Computed values

Crystal	System	Functional	Remark	DW energy E$_{DW}$ (negative if the striped state is preferred) [meV/Å]	Domain wall thickness from the maximum gradient between adjacent rows [Å]	max. polar off-centering between DWs divided by the monodomain value
uncharged 180° domain wall in an SnS-type monolayer of Ge2SSe (Ge and S above, Ge and Se below)	started on a row with an upper metal, two walls per 10 cells	DFT (LDA)	not checked against measurements; the wall may be at a saddle, and functionals differ widely	46.54	8.8	0.96